Simulation summary

interstitial O inside the layer in free-standing monolayer 2H-WSe2 by r2SCAN+rVV10 (remark: not checked against measurements) => binding energy of the free neutral atom to the sheet (positive if bound) 3.21 eV
H_ad on free-standing ML 2H-MoTe2 by rev-vdW-DF2 (remark: the same atoms are lower as another defect; not checked against measurements) => binding energy of the free neutral atom to the sheet (positive if bound) 0.84 eV
fluorine adatom on free-standing single-layer 1T-HfS2 by HSE06 (remark: depends on the cell's size; not checked against measurements) => binding energy of the free neutral atom to the sheet (positive if bound) 1.93 eV
gold adatom defect on an unsupported 2H-MoS2 monolayer with 2% in-plane biaxial tensile strain by HSE06 (remark: not checked against measurements) => binding energy of the free neutral atom to the sheet (positive if bound) 0.46 eV
free-standing GaSe monolayer with an Au adatom by rev-vdW-DF2 (remark: not checked against measurements) => binding energy of the free neutral atom to the sheet (positive if bound) 0.91 eV
an adatom of Y on free-standing monolayer 2H-MoSe2 by HSE06 (remark: the same atoms are lower as another defect; not checked against measurements) => binding energy of the free neutral atom to the sheet (positive if bound) 1.55 eV
In_ad on free-standing ML h-BN by rev-vdW-DF2 (remark: not checked against measurements) => binding energy of the free neutral atom to the sheet (positive if bound) 0.29 eV
an adatom of H on free-standing monolayer 1T-PtS2 by rev-vdW-DF2 (remark: not checked against measurements) => binding energy of the free neutral atom to the sheet (positive if bound) 1.60 eV
O_ad on the S-terminated surface of free-standing monolayer MoSSe (Janus 2H) by rev-vdW-DF2 (remark: not checked against measurements) => binding energy of the free neutral atom to the sheet (positive if bound) 3.66 eV
oxygen adatom on free-standing single-layer 1T-SnS2 by rev-vdW-DF2 (remark: the same atoms are lower as another defect; not checked against measurements) => binding energy of the free neutral atom to the sheet (positive if bound) 3.97 eV
free-standing GaS monolayer with an Ga adatom by r2SCAN+rVV10 (remark: not checked against measurements) => binding energy of the free neutral atom to the sheet (positive if bound) 0.79 eV
hydrogen adatom on free-standing single-layer 1T-HfSe2 by r2SCAN+rVV10 (remark: depends on the cell's size; not checked against measurements) => binding energy of the free neutral atom to the sheet (positive if bound) 1.16 eV